Calculated properties

aluminum substituting for a single rhodium atom 3.3 Å beneath the silicon-terminated (011) surface of RhSi in the MnP structure, b < a < c setting by r2SCAN+rVV10 on rescaled rev-vdW-DF2 geometries (remark: the same calculation in rev-vdW-DF2 missed its lab check on pure metals) → Al_Rh defect formation energy with chemical potentials from solid Al and solid Rh 1.55 eV
Si/Ti-terminated TiSi(210) with one Ti atom 5.1 Å below the surface replaced by O, axes b < c < a, O relaxes off the site by RPBE on rescaled rev-vdW-DF2 geometries (remark: the same calculation in rev-vdW-DF2 missed its lab check on pure metals) → incorporation energy of O in place of Ti (vs. gaseous H2O less H2 for O, crystalline Ti for the removed atom) 3.67 eV
single Ag-for-Al substitution 2.2 Å under the mixed Al–Rh termination of RhAl(110) by BEEF-vdW on rescaled rev-vdW-DF2 geometries (remark: the same calculation in rev-vdW-DF2 missed its lab check on pure metals) → Ag_Al defect formation energy with chemical potentials from solid Ag and solid Al 2.98 eV, segregation energy relative to the equivalent site 4.3 Å below the surface (negative if this site is favored) 0.22 eV
Ag in place of one Ru atom 4.3 Å below the Al-terminated RuAl(100) surface by RPBE on rescaled rev-vdW-DF2 geometries (remark: the same calculation in rev-vdW-DF2 missed its lab check on pure metals) → Ag_Ru defect formation energy with chemical potentials from solid Ag and solid Ru 0.61 eV